Computed values

Cd2Mg3ZnO6 (space group Cm) was studied in PBEsol, where its ΔE_mix vs. P21 CdZn2O3 and P21 CdMg2O3 equals -3.491 meV atom⁻¹. Within HSE06, CdMgZnO3 (space group Cmc21) (remark: doubtful: it includes the strain energy of another functional's geometry) is found to have a ΔE_mix vs. P21 CdZn2O3 and P21 CdMg2O3 of -5.830 meV atom⁻¹.